First-principles data

Crystal, Space group, Case, Functional, Em(V_F) along the lowest-barrier path (HSE06) [eV]
PrClF2, P21/m, "ion: F, by: vacancy, directions: 1", "a search for hops corrected in HSE06 (with a learned potential, which alone relaxed some or all structures)", 0.04